Simulation summary

DFT (r2SCAN) gives CoPaON (P4/mmm, #123) a Co-site μ_spin magnitude (incl. SOC) of 1.85 μB and a net spin moment with SOC of 0.17 μB per formula unit.